amorphous InGaZnO4 (cooled at 270 K/ps), O atom (bonded to 2 In and 1 Ga; 3.25 Å from the defect) at an O vacancy holding two H (charge +2; as one H on metal and a hydroxyl; the missing O was bonded to 2 In and 2 Zn; nearest metals Zn at 1.7 Å, Zn at 1.9 Å, In at 2.9 Å, In at 3.4 Å and Ga at 3.5 Å) / HSE06 on r2SCAN geometries (remark: such values missed their lab check; a learned potential made the glass; includes a lasting rearrangement of the glass) / ¹⁷O NMR quadrupolar coupling parameter C_Q: 5.09 MHz